Simulation summary

At the TASK on r²SCAN geometries level, InAs (F-43m) with Te on 3.7% of the As sites (6.6×10²⁰ cm⁻³) (periodic array of neutral dopants, at the undoped r2SCAN+rVV10 lattice, no spin-orbit coupling) (remark: the same calculation in HSE06 missed its lab check; the sampled k-points may miss some valleys) shows an upward shift of the absorption onset energy (pristine host, same electron density, uniform neutralising background) of 1.383 eV, a conductivity effective mass of the undoped host with an equal electron concentration in jellium of 0.263 mₑ and an unscreened ω_p of the jellium-compensated pristine host at equal electron concentration of 1.86 eV. According to harmonic transition-state theory on r²SCAN+rVV10//rev-vdW-DF2, AlH2(CH2CHCH2)* dissociation to AlH(CH2CHCH2)* + H* on the IrAl(110) surface exposing both Al and Ir (remark: the same calculation in rev-vdW-DF2 missed its lab check on barriers) has a lg(k_rev/s⁻¹) at 300 °C, site-normalised, unit coverages of 11.2 and a reactive sticking coefficient at 300 °C (log10) of 0.0. According to optB88-vdW//rev-vdW-DF2, CO2 adsorbed on Mo(110) precovered with 6.2 O per nm² (1.12 nm² cell) (remark: the same calculation in rev-vdW-DF2 missed its lab check on clean surfaces) has an E_ads (negative if bound) of -0.89 eV and a change in adsorbate binding energy from the clean surface (positive = weakened, negative = strengthened) of 0.66 eV. At the harmonic transition-state theory on optB88-vdW//rev-vdW-DF2 level, the reaction Al(CH3CH(CH2)CH3)(iPr-amd)* → Al(iPr-amd)* + CH3CH(CH2)CH3* on Al/Co-terminated CoAl(110) (iPr-amd: N,N'-diisopropylacetamidinate) (remark: the same calculation in rev-vdW-DF2 missed its lab check on barriers) shows a log10 of the forward rate coefficient in s⁻¹ at 200 °C of 11.9, a log10 of the forward rate coefficient in s⁻¹ at 300 °C of 12.4, a log10 of the forward rate coefficient in s⁻¹ at 400 °C of 12.7 and a lg(k_rev/s⁻¹) at 300 °C, site-normalised, unit coverages of 8.4.